Computed values

| formula | case | method | remark | result |
|---|---|---|---|---|
| InGaZnO4 in the amorphous state | O atom (bonded to 1 In and 3 Zn; 2.97 Å from the defect) at an O vacancy (charge +2; the missing O was bonded to 1 In, 1 Ga and 1 Zn; nearest metals Ga at 2.1 Å, Zn at 2.1 Å, In at 2.5 Å, Ga at 3.0 Å and Zn at 3.4 Å) | r2SCAN meta-GGA | such values missed their lab check; a learned potential made the glass | ¹⁷O quadrupole coupling C_Q (eQV_zz/h) 2.14 MHz; EFG asymmetry parameter η 0.45 |
| methylated a-SiO2 slab modeling SiOCH, bearing 2.8 Si-CH3 groups and 1.4 OH groups per nm² | inhibitor layer of trimethoxy(phenyl)silane (bound by SiPh(OMe)3 + H* → SiC8H11O2* + CH4O), 1.45 nm² cell | rev-vdW-DF2//r²SCAN+rVV10 | r2SCAN+rVV10 missed its lab check on layers' densities and losses; another form might fill its gaps; one patch of a glass that a learned potential made; the slab may have a lower form; this layer may not form | maximum coverage before sites run out or added molecules gain over 0.5 eV less than the first 0.7 molecules per nm² |
| hydroxyl-covered α-Al2O3(0001) surface bearing 15.3 bridging OH groups nm⁻² | reaction O-H* + SiH4 → O-SiH3* + H2 (first ligand exchange), 1.37 nm² cell | r²SCAN+rVV10 | - | d(H–H) at the TS (bond formed) 0.90 Å; d(Si–O) at the TS (bond formed) 1.73 Å; d(O–H) at the TS (bond cleaved) 1.37 Å; d(Si–H) at the TS (bond cleaved) 1.97 Å; lower bound on ν‡ (imaginary mode, absolute value) 645 cm⁻¹ |
| bare (0001)-oriented β-Si3N4 surface | C atom (in C2H5Zn; bonded to 2 H, C and Zn, and to Si of the surface) of reacted ZnEt2 (split into C2H5Zn (on N and Si) and C2H5 (on Si)), coverage 0.67 per nm² | r²SCAN ΔSCF on r²SCAN+rVV10 geometries | its lab check passed, but had no case like this; the surface is metastable, as it has a lower form; other products may be lower | C 1s XPS binding energy referred to the vacuum level of the surface before adsorption and calibrated to a single measured peak 290.19 eV |